TlCuPuSe3 (thallium copper plutonium selenide) [Cmcm] was studied in r2SCAN+rVV10, where its energy separation between the spin-up and spin-down valence band maxima equals 0.10 eV and its E_CBM(opposite spin) − E_CBM equals 1.39 eV.